Task: estimate the RPBE on rescaled r2SCAN geometries result for a free-standing [100] NW (diameter 1.08 nm) of AlSc [Pm-3m] (16 atoms per unit cell, composition Al8Sc8) (remark: not checked against measurements).
Answer: excess energy with respect to bulk at 0 K 0.602 eV per atom and excess energy normalized by the nominal surface area at 0 K 1.32 J m⁻²

Q: What does PBEsol on rescaled r2SCAN geometries give for a free-standing 0.97 nm diameter [110] nanowire of OsSi [Pm-3m] (24 atoms per repeat, as Os12Si12) (remark: not checked against measurements)?
A: The excess energy with respect to bulk at 0 K is 0.892 eV per atom and the excess energy normalized by the nominal surface area at 0 K is 2.72 J m⁻².